First-principles data

Calculations on the (010) surface of CaLaO4 (Cm) (4.0 Å film) with HLE17 yield a WF of 6.11 eV.